Simulation summary

interstitial C near the interface of SiO2 on the polar faces of 4H-SiC (model 3) (5.0 Å into the amorphous SiO2 from interface 2, the C face, (000-1), of 4H-SiC against SiO2, bonded to 1 O + 1 Si at charge +2, bonded to 1 O + 2 Si at charge -2) was studied in HSE06 (remark: one site in one model; a metastable level; includes a wider rearrangement of the stack; this method missed its lab check), where its transition level above valence band of 4H-SiC (+1/0) equals 0.09 eV, its transition level below conduction band of 4H-SiC (+1/0) equals 3.05 eV, its transition level above valence band of amorphous SiO2 (+1/0) equals 2.59 eV and its transition level below conduction band of amorphous SiO2 (+1/0) equals 4.89 eV.